DFT results

Compound  Space group  Theory  Result
MnCoAl₅  P4/mmm  DFT-r2SCAN  ħω_p (intraband, unscreened) 5.16 eV; minimum unscreened plasma energy over polarizations 4.97 eV; energy of the lowest plasmon mode 17.20 eV; −Re(ε)/Im(ε) at a wavelength of 633 nm 0.03; fraction of incident sunlight absorbed by an opaque specimen 43 %; luminous transmittance of a 10 nm thick film 24 %
La2InN  Cmcm  DFT-r2SCAN  ħω_p (intraband, unscreened) 3.16 eV; minimum unscreened plasma energy over polarizations 1.94 eV; energy of the lowest plasmon mode 11.81 eV; fraction of incident sunlight absorbed by an opaque specimen 48 %; luminous transmittance of a 10 nm thick film 26 %; width of the hyperbolic region 0.00 eV
SrPdPt3B  P6/mmm  DFT-r2SCAN  ħω_p (intraband, unscreened) 3.94 eV; minimum unscreened plasma energy over polarizations 3.88 eV; −Re(ε)/Im(ε) at a wavelength of 633 nm 0.10; fraction of incident sunlight absorbed by an opaque specimen 40 %; luminous transmittance of a 10 nm thick film 25 %; width of the hyperbolic region 0.00 eV
Ti₄C₃Sb  P6₃/mmc  DFT-r2SCAN  ħω_p (intraband, unscreened) 4.17 eV; minimum unscreened plasma energy over polarizations 2.93 eV; energy of the lowest plasmon mode 20.96 eV; −Re(ε)/Im(ε) at a wavelength of 633 nm 0.08; fraction of incident sunlight absorbed by an opaque specimen 43 %; luminous transmittance of a 10 nm thick film 30 %
BaSrNi₄Ge₂  P6̄m2  DFT-r2SCAN  ħω_p (intraband, unscreened) 5.01 eV; minimum unscreened plasma energy over polarizations 0.72 eV; energy of the lowest plasmon mode 11.59 eV; −Re(ε)/Im(ε) at a wavelength of 633 nm 0.03; fraction of incident sunlight absorbed by an opaque specimen 45 %; luminous transmittance of a 10 nm thick film 38 %
RuCuZn₃  Cmcm  DFT-r2SCAN  ħω_p (intraband, unscreened) 4.39 eV; minimum unscreened plasma energy over polarizations 4.00 eV; energy of the lowest plasmon mode 14.03 eV; −Re(ε)/Im(ε) at a wavelength of 633 nm 0.12; fraction of incident sunlight absorbed by an opaque specimen 41 %; luminous transmittance of a 10 nm thick film 29 %
Ni₆GaGe  Fm3̄m  DFT-r2SCAN  ħω_p (intraband, unscreened) 2.88 eV; energy of the lowest plasmon mode 18.06 eV; −Re(ε)/Im(ε) at a wavelength of 633 nm 0.47; fraction of incident sunlight absorbed by an opaque specimen 33 %; luminous transmittance of a 10 nm thick film 19 %; interband ε2 averaged over 800–2500 nm 62
Ba2Pt4Ga3Al  P-4m2  DFT-r2SCAN  ħω_p (intraband, unscreened) 4.52 eV; minimum unscreened plasma energy over polarizations 2.82 eV; energy of the lowest plasmon mode 12.05 eV; −Re(ε)/Im(ε) at a wavelength of 633 nm 0.68; fraction of incident sunlight absorbed by an opaque specimen 35 %; luminous transmittance of a 10 nm thick film 37 %